According to RPBE, Sn at the Σ3 (112)[1-10] symmetric tilt grain boundary (coherent twin) in bcc W (number of solute atoms per unit GB area = 1.36 nm⁻²) (remark: the same calculation in r2SCAN missed its lab check) has a strongest-binding-site segregation energy, relative to the most stable site in bulk W (negative if bound) of -0.42 eV.